First-principles data

| compound | case | method | remark | result |
|---|---|---|---|---|
| atomic carbon occupying a subsurface interstice of cobalt/silicon-terminated CoSi(100) | C in its lowest-energy position at depths up to 2.15 Å, 1.3 atoms nm⁻² | rev-vdW-DF2 | this method missed its lab check on pure metals; the clean slab may be magnetic | C incorporation energy referenced to gaseous CH$_4$ minus 2 H$_2$ (negative means exothermic) 3.20 eV |
| atomic sulfur occupying a subsurface interstice of nickel/silicon-terminated NiSi(111) | axes b < a < c, 1.3 S atoms/nm², most stable site up to 2.15 Å deep | rev-vdW-DF2 | this method missed its lab check on pure metals; a whole plane shifted sideways, so it may depend on the slab's size; metastable, as a structure with a displaced host atom lies over 1 eV lower | sulfur absorption energy from H$_2$S gas with release of H$_2$ gas (positive = endothermic) 2.87 eV; energy relative to adsorbed S 4.24 eV |
| subsurface interstitial O under the Si-terminated MnP-type RhSi(011) surface | axes b < a < c, 1.3 O atoms/nm², most stable site 2.15 to 4.3 Å deep | r²SCAN+rVV10 on rescaled rev-vdW-DF2 geometries | the same calculation in rev-vdW-DF2 missed its lab check on pure metals; a whole plane shifted sideways, so it may depend on the slab's size | oxygen absorption energy from H$_2$O gas with release of H$_2$ gas (positive = endothermic) 2.22 eV; energy relative to adsorbed O 2.10 eV |
| subsurface interstitial C under the Pd(111) surface | 1.7 C atoms/nm², most stable site 2.15 to 4.3 Å deep | RPBE on rescaled rev-vdW-DF2 geometries | the same calculation in rev-vdW-DF2 missed its lab check on pure metals | C incorporation energy referenced to gaseous CH$_4$ minus 2 H$_2$ (negative means exothermic) 1.75 eV; energy relative to adsorbed C -0.36 eV |
| subsurface H interstitial in Ru(0001) | H in its lowest-energy position at depths up to 2.15 Å, 1.7 atoms nm⁻² | BEEF-vdW on rescaled rev-vdW-DF2 geometries | the same calculation in rev-vdW-DF2 missed its lab check on pure metals | hydrogen absorption energy E$_{abs}$ referenced to gas-phase 1/2 H$_2$ (negative values are exothermic) 0.60 eV; energy relative to adsorbed H 1.01 eV |
| subsurface interstitial N under the ferromagnetic Co(0001) surface | N in its lowest-energy position at depths up to 2.15 Å, 2.1 atoms nm⁻² | BEEF-vdW on rescaled rev-vdW-DF2 geometries | the same calculation in rev-vdW-DF2 missed its lab check on pure metals | nitrogen absorption energy (gas reference: NH$_3$ minus 3/2 H$_2$, negative for exothermic uptake) 1.74 eV; energy relative to adsorbed N 1.12 eV |
| subsurface interstitial S under the Al/Ir-terminated IrAl(110) surface | 2.0 S atoms/nm², most stable site 2.15 to 4.3 Å deep | RPBE on rescaled rev-vdW-DF2 geometries | the same calculation in rev-vdW-DF2 missed its lab check on pure metals; a whole plane shifted sideways, so it may depend on the slab's size | sulfur absorption energy from H$_2$S gas with release of H$_2$ gas (positive = endothermic) 5.63 eV; energy relative to adsorbed S 6.76 eV |
| subsurface interstitial C under the Si-terminated tetragonal WSi2(112) surface | 1.2 C atoms/nm², most stable site 2.15 to 4.3 Å deep | BEEF-vdW on rescaled rev-vdW-DF2 geometries | the same calculation in rev-vdW-DF2 missed its lab check on pure metals; a host atom moved far off its site | C incorporation energy referenced to gaseous CH$_4$ minus 2 H$_2$ (negative means exothermic) 4.33 eV; energy relative to adsorbed C 2.16 eV |